{"formula": "non-crystalline SiO2 with 4.1 surface OH groups per square nanometer", "case": "reaction toluidine → C7H8N* + H* (by N-H scission, opening one of the surface's Si-O bonds; toluidine = p-toluidine), 1.45 nm² cell", "xc": "r2SCAN+rVV10", "remark": "one patch of a glass that a learned potential made; the slab has a lower form", "Bader atomic charge of the Si atom taking part in the reaction, at the transition state [e]": 3.31, "Bader atomic charge of the O atom taking part in the reaction, at the transition state [e]": -1.54, "Bader atomic charge of the N atom taking part in the reaction, at the transition state [e]": -1.46, "Bader atomic charge of the H atom taking part in the reaction, at the transition state [e]": 0.59}